Computed values

a regular Si-Si bond with added H and Cl near the interface of nitrided SiO2 on Si(001), 1.2 Å into the Si from interface 1 by r²SCAN (remark: one site in one model; not checked against measurements) => binding energy (positive if bound) relative to a free H atom and a free Cl atom (charge 0 before and after) 4.72 eV, binding energy (positive if bound) relative to a free H atom and a free Cl atom (Fermi level at the VBM of Si) 4.72 eV, binding energy (positive if bound) relative to a free H atom and a free Cl atom (Fermi level at mid-gap of Si) 4.72 eV, binding energy (positive if bound) relative to a free H atom and a free Cl atom (Fermi level at the CBM of Si) 4.72 eV